First-principles data

BaCu2Se3 in P21/m by HSE06 hybrid DFT → calculated energy band gap 0.00 eV
AlMn4W in F-43m, No. 216 by r2SCAN meta-GGA → density of states at the Fermi level with spin-orbit coupling 0.84 per eV per atom, cohesive energy including spin-orbit coupling 3.95 eV atom⁻¹